formula; system; method; remark; segregation energy E_seg (zero: solute substituting in bulk RhAl, negative: bound) [eV]
Ti substituting for Al at the Σ5 (310)[001] symmetric tilt grain boundary in CsCl-type RhAl; substituting on the most open Al site, one solute atom per 0.84 nm²; r2SCAN meta-GGA; not checked against measurements; -0.34